Calculated properties

crystal, space group, functional, cohesive energy correction ΔE_coh from AFQMC [eV atom⁻¹]
monoclinic In2GeSe4, "C2/m, no. 12", AFQMC on cohesion (against r²SCAN+rVV10), -0.09
monoclinic ordered K0.5Li0.5O, "C2/m, no. 12", AFQMC on cohesion (against r²SCAN), 0.00
monoclinic Zn2P2S6, "C2/m, no. 12", AFQMC on cohesion (against r²SCAN+rVV10), -0.09
monoclinic Cs3HSe2O8, "C2/m, no. 12", AFQMC on cohesion (against r²SCAN), 0.02
rhombohedral Ag3K3As2, "R-3m, no. 166", AFQMC on cohesion (against r²SCAN+rVV10), -0.21
tetragonal CuAg2AsS4, "I-42m, no. 121", AFQMC on cohesion (against r²SCAN+rVV10), -0.16
monoclinic ZnCu4S3, "C2, no. 5", AFQMC on cohesion (against r²SCAN), -0.12
zinc-blende GaAs, F-43m, AFQMC on cohesion (against r²SCAN), 0.08
cubic BeO, "F-43m, no. 216", AFQMC on cohesion (against r²SCAN+rVV10), -0.22
rhombohedral Be4LiP3, "R-3m, no. 166", AFQMC on cohesion (against r²SCAN), -0.05
rhombohedral Ga2SrAs2O7, "R32, no. 155", AFQMC on cohesion (against r²SCAN), 0.00
monoclinic ZrHPO4F2, "P2, no. 3", AFQMC on cohesion (against r²SCAN+rVV10), -0.08
rhombohedral ordered Hg0.5Zn0.5Se, "R3m, no. 160", AFQMC on cohesion (against r²SCAN+rVV10), -0.13
LiNbO3-type TiMgO3, "R3c, no. 161", AFQMC on cohesion (against r²SCAN), -0.12
rhombohedral BaCa2As2O8, "R-3, no. 148", AFQMC on cohesion (against r²SCAN), -0.02
CuMg2AlTe4, I-42m, AFQMC on cohesion (against r²SCAN+rVV10), -0.15
monoclinic Be4MgCaP4, "P2/m, no. 10", AFQMC on cohesion (against r²SCAN), -0.08
triclinic Mo2ZnO7, "P1, no. 1", AFQMC on cohesion (against r²SCAN), -0.02
hexagonal MgBaAsF, "P63mc, no. 186", AFQMC on cohesion (against r²SCAN+rVV10), -0.25
rhombohedral BiAgTeSe, "R3m, no. 160", AFQMC on cohesion (against r²SCAN+rVV10), -0.13
stannite-type HgCu2SiTe4, -, AFQMC on cohesion (against r²SCAN+rVV10), -0.18
rhombohedral AlGeSe, "R-3m, no. 166", AFQMC on cohesion (against r²SCAN+rVV10), -0.04
MoAuGeP3, R3m, AFQMC on cohesion (against r²SCAN+rVV10), -0.02
tetragonal GaBAs2, "I-42d, no. 122", AFQMC on cohesion (against r²SCAN+rVV10), -0.14
orthorhombic AlSbO4, "Cmmm, no. 65", AFQMC on cohesion (against r²SCAN), 0.01
hexagonal ordered Mg0.75Zn0.25O, "P-6m2, no. 187", AFQMC on cohesion (against r²SCAN), -0.10
tetragonal ZnBeSe2O8, "P-4, no. 81", AFQMC on cohesion (against r²SCAN), -0.04
wolframite-type NbScO4, "P2/c, no. 13", AFQMC on cohesion (against r²SCAN), 0.03
tetragonal RuB4, "P42/nmc, no. 137", AFQMC on cohesion (against r²SCAN), -0.04
rhombohedral BiLiSe2, "R-3m, no. 166", AFQMC on cohesion (against r²SCAN+rVV10), -0.03
tetragonal CuLi3Te2, "P-4m2, no. 115", AFQMC on cohesion (against r²SCAN+rVV10), -0.04
c-Zr3N4, -, AFQMC on cohesion (against r²SCAN), 0.24